Simulation summary

Ga2Os5Ta2 [Cmcm], (100) slab
functional: r²SCAN
surface energy per unit area: 2.5 J/m^2

ReTa2 [I4/mmm], (103) slab
functional: r²SCAN
surface energy per unit area: 3.1 J/m^2

Cd12Hg5GeSe6S12 [P1], (1-10) slab
functional: r2SCAN+rVV10
surface energy per unit area: 0.4 J/m^2

Pd2CsAs2 [I4/mmm], (103) slab
functional: r²SCAN
remark: perhaps lowered by a distortion
surface energy per unit area: 0.4 J/m^2

Mn5Sc3Ti4O16 [Pm], (110) surface
functional: r²SCAN
surface energy per unit area: 1.2 J/m^2

Al4MgAs4Te [Cmc2_1], (100) slab
functional: r2SCAN+rVV10
surface energy per unit area: 0.7 J/m^2

In3Te2Se [I4/mmm], (110) slab
functional: r2SCAN+rVV10
surface energy per unit area: 0.4 J/m^2

AlNi2NaO6 [Cc], (001) slab, spin-restricted
functional: r2SCAN+U+rVV10
surface energy per unit area: 0.6 J/m^2

corundum-type divanadium trioxide, (01-12) slab
functional: r²SCAN
surface energy per unit area: 1.4 J/m^2

Sc2GeO5 [Pnnm], (110) slab
functional: r²SCAN
surface energy per unit area: 0.9 J/m^2

LuHf2Pt3Sn2Bi [P-4m2], (001) surface
functional: r²SCAN
surface energy per unit area: 1.2 J/m^2

Ta2ZrN4 [Cmcm], (001) slab
functional: r²SCAN
surface energy per unit area: 1.6 J/m^2

Rb2PtI6 [Fm-3m], (111) surface
functional: r²SCAN
surface energy per unit area: 0.1 J/m^2

Mg4CuO5 [Pnnm], (001) slab
functional: r2SCAN+U
surface energy per unit area: 1.1 J/m^2

SiAs2Te4 [P4_2/m], (110) slab
functional: r2SCAN+rVV10
surface energy per unit area: 0.1 J/m^2

Al2Co [Fm-3m], (110) slab, spin-restricted
functional: r²SCAN
surface energy per unit area: 1.7 J/m^2